Computed values

1. amorphous SiO2 with 4.1 OH per nm², band of the antisymmetric C-H stretch of CH3 bonded to O (6 modes per cell) at the reacting site after the step O-H* + Si(nPr)(OMe)3 → O-Si(OMe)3* + C3H8, 1.5 nm² cell: PBEsol (remark: such values missed their lab check in r2SCAN+rVV10; one small patch, and a learned potential made the glass; the product may have lower forms) intensity-weighted mean harmonic frequency 3024 cm-1
2. cubic InP (No. 216), (Mg$_{In}$–O$_{P}$) defect complex, charge 0, C3v symmetry, local vibrational mode: the highest of 4, shared by the defect's Mg and O: HSE06 at r²SCAN's lattice (remark: may lie within the host's longitudinal optical band) harmonic frequency calculated in the 64-atom host supercell with one k-point 358 cm-1
3. hydroxylated m-HfO$_2$(-111) with 2.3 terminal and 2.3 bridging OH groups per nm², band of the torsion of OH bonded to Hf (mixed with the Hf-O stretch of OH bonded to Hf; motion of the slab's own bonds; 2 modes per cell) at the reacting site before the step O-H* + MoF6 → O-MoF5* + HF, 1.3 nm² cell: rev-vdW-DF2 (remark: such values missed their lab check in r2SCAN+rVV10; other bonds also changed, which the equation doesn't show; less sure, as it couples to atoms that were held) intensity-weighted mean harmonic frequency 521 cm-1
4. Si(100)-(2×1) with coadsorbed OH and H (one pair per dimer, all OH along one edge of the dimer row), band of the bend of SiH bonded to three Si (2 modes per cell) at the reacting site before the step O-H* + O-HfCl3* → (O)2HfCl2* + HCl (earlier: HfCl4 binds at O-H and loses Cl as HCl), 1.2 nm² cell: rev-vdW-DF2 intensity-weighted mean harmonic frequency 584 cm-1
5. tetragonal GeO$_2$, (N$_{O}$–N$_{O}$) defect complex, charge +2, C1 symmetry, local vibrational mode: the only one found about its light atoms, mainly a stretch of N-N: RPBE at r²SCAN's lattice (remark: its lab check passed, but had no case like this) wave number within the harmonic approximation 1558 cm-1
6. clean Ru(0001) surface, band of the antisymmetric Ru-O stretch of O bonded to C and three Ru (mixed with the skeletal bend at Ru bonded to O and 9 Ru; 2 modes per cell) at the reacting site before the step OMe* → H2C=O* + H* (earlier: OMe is adsorbed alone), 1.0 nm² cell: PBEsol (remark: such values missed their lab check in r2SCAN+rVV10) intensity-weighted mean harmonic frequency 330 cm-1
7. cubic Sc2O3 (Ia-3), vacancy of Sc next to interstitial H, charge -2, C1 symmetry, local vibrational mode: the 3rd highest of 3, a bend or wag of H across its bond to O: PBEsol at r²SCAN's lattice wave number within the harmonic approximation 781 cm-1
8. β-Si$_3$N$_4$(0001) surface terminated with 6.0 NH$_2$ and 6.0 NH per nm², band of the symmetric N-H stretch of weakly hydrogen-bonded NH2 bonded to Si (one mode per cell) at the reacting site after the step N-H* + N-HfCl3* → (N)2HfCl2* + HCl (earlier: HfCl4 binds at N-H and loses Cl as HCl), 1.5 nm² cell: r²SCAN+rVV10 (remark: such values missed their lab check in r2SCAN+rVV10; the product may have lower forms) wave number (harmonic) 3551 cm-1, harmonic wavenumber ν̃ of the deuterated analogue (D instead of H) 2569 cm-1
9. cubic GaAs, (C$_{As}$–Se$_{As}$) defect complex, charge 0, Cs symmetry, local vibrational mode: the highest of 3, mainly a stretch of Ga-C: HSE06 at r²SCAN's lattice harmonic frequency calculated in the 64-atom host supercell with one k-point 588 cm-1
10. wurtzite GaN, (P$_{N}$–Ga$_{i}$) defect complex, charge +1, C1 symmetry, local vibrational mode: the highest of 4 found about its light atoms, in a phonon gap: HSE06 at r²SCAN's lattice (remark: its lab check passed, but had no case like this) wave number within the harmonic approximation 478 cm-1
11. AlN(10-10), with one NH2 on each top Al and one H on each top N, band of the C-C stretch of CH3 bonded to C (mixed with the N-C stretch of CH2 bonded to C and N; rock of CH3 bonded to C; the lower in wavenumber of 2 such; 3 modes per cell) at the reacting site after the step N-H* + Hf(NEtMe)4 → N-Hf(NEtMe)3* + HNEtMe, 0.9 nm² cell: r²SCAN+rVV10 (remark: noisy force constants; the product may have lower forms) intensity-weighted mean harmonic frequency 886 cm-1, harmonic wavenumber ν̃ of the deuterated analogue (D instead of H) 729 cm-1
12. hydroxylated α-Al2O3(0001), with 15.3 bridging OH per nm², band of the O-H stretch of weakly hydrogen-bonded OH bonded to two Al (2 modes per cell) at the reacting site before the step O-H* + O-HfCl3* → (O)2HfCl2* + HCl (earlier: HfCl4 binds at O-H and loses Cl as HCl), 1.4 nm² cell: PBEsol (remark: such values missed their lab check in r2SCAN+rVV10) intensity-weighted mean harmonic frequency 3554 cm-1
13. amorphous InGaZnO$_4$ surface carrying 6.9 × 10¹⁴ OH/cm², band of the bend of OH bonded to Ga (one mode per cell) at the reacting site after the step O-SnMe3* + H2O → O-SnMe2(OH)* + CH4 (earlier: SnMe4 binds at O-H and loses Me as CH4), 1.2 nm² cell: r²SCAN+rVV10 (remark: such values missed their lab check in r2SCAN+rVV10; one small patch, and a learned potential made the glass; the product may have lower forms) wave number (harmonic) 1019 cm-1, harmonic wavenumber ν̃ of the deuterated analogue (D instead of H) 750 cm-1
14. H-covered Al0.25Ga0.75N(0001), loss peak (mostly the Ga-H stretch of GaH bonded to three N) in the infrared difference spectrum (after less before, reacting groups only, field normal to the surface, 20 cm-1 line width) of the step H* + H* → H2(g) (at two neighbouring top atoms (Ga-H and Ga-H); with H on three top atoms in four), 1.0 nm² cell: r²SCAN+rVV10 (remark: the product may have lower forms) wave number (harmonic) 2011 cm-1
15. bare Mo(110), band of the symmetric Mo-Cl stretch of Cl bonded to three Mo (mixed with the symmetric W-Cl stretch of Cl bonded to Mo and W; one mode per cell) at the reacting site after the step WCl5 → WCl4* + Cl*, 1.1 nm² cell: rev-vdW-DF2 (remark: such values missed their lab check in r2SCAN+rVV10; the product may have lower forms) wave number (harmonic) 297 cm-1
16. wurtzite ZnO (No. 186), (Mg$_{Zn}$–Li$_{i}$) defect complex, charge +1, Cs symmetry, local vibrational mode: the highest of 5: HSE06 at r²SCAN's lattice (remark: its lab check passed, but had no case like this; may lie within the host's longitudinal optical band) wave number within the harmonic approximation 607 cm-1
17. Ge(100)-(2×1), with one OH and one H on each dimer, and every OH on the same side of the row, band of the Ge-O stretch of OH bonded to Ge (2 modes per cell) at the reacting site after the step O-H* + MoO2Cl2 → O-MoO2Cl* + HCl, 1.3 nm² cell: PBEsol (remark: the product may have lower forms) intensity-weighted mean harmonic frequency 591 cm-1
18. GaSb-I, (Si$_{Sb}$–V$_{Sb}$) defect complex, charge +2, Cs symmetry, local vibrational mode: the highest of 3, mainly a stretch of Ga-Si: r2SCAN wave number within the harmonic approximation 381 cm-1, harmonic frequency calculated in the 64-atom host supercell with one k-point 384 cm-1, harmonic wavenumber for ²⁸Si → ³⁰Si isotopic substitution at the Si atom of the defect 371 cm-1
19. clean Ir(111) surface, band of the bend of CH bonded to two C and Ir (mixed with the C-C stretch of CH bonded to two C and Ir; bend of CH bonded to two C and Ru; the 3rd highest in wavenumber of 5 such; 2 modes per cell) at the reacting site after the step RuCp2 → Ru(C5H5)* + C5H5*, 1.0 nm² cell: rev-vdW-DF2 (remark: such values missed their lab check in r2SCAN+rVV10; the product may have lower forms) intensity-weighted mean harmonic frequency 1033 cm-1
20. 4H-SiC, (P$_{Si}$–O$_{i}$) defect complex, 4H polytype, charge -1, Cs symmetry, local vibrational mode: the 3rd highest of 5, in a phonon gap: HSE06 at r²SCAN's lattice (remark: its lab check passed, but had no case like this) wave number within the harmonic approximation 674 cm-1
21. (110) face of zinc-blende ZnS covered with one H$_2$S per outermost zinc atom, with one in three molecules dissociated into SH and H, band of the S-H stretch of weakly hydrogen-bonded SH2 bonded to Zn (the higher in wavenumber of 2 such; one mode per cell) at the reacting site after the step S-H* + MoO2Cl2 → S-MoO2Cl* + HCl, 1.2 nm² cell: r²SCAN+rVV10 (remark: the product may have lower forms) wave number (harmonic) 2486 cm-1, harmonic wavenumber ν̃ of the deuterated analogue (D instead of H) 1786 cm-1
22. cubic MgO (No. 225), (B$_{Mg}$–Ti$_{Mg}$) defect complex, charge +3, Cs symmetry, local vibrational mode: the highest of 4: HSE06 at r²SCAN's lattice (remark: its lab check passed, but had no case like this) wave number within the harmonic approximation 1192 cm-1
23. cubic Y$_2$O$_3$ (No. 206), O$_{i}$, charge +2, C1 symmetry, local vibrational mode: the 2nd highest of 2, an asymmetric O-O-O stretch: PBEsol at r²SCAN's lattice (remark: its lab check passed, but had no case like this) wave number within the harmonic approximation 627 cm-1
24. clean W(110) surface, band of the bend of CH bonded to two C and Ru (the 2nd highest in wavenumber of 6 such; one mode per cell) at the reacting site after the step RuCp2 → Ru(C5H5)* + C5H5*, 1.1 nm² cell: PBEsol (remark: such values missed their lab check in r2SCAN+rVV10; the product may have lower forms) wave number (harmonic) 1224 cm-1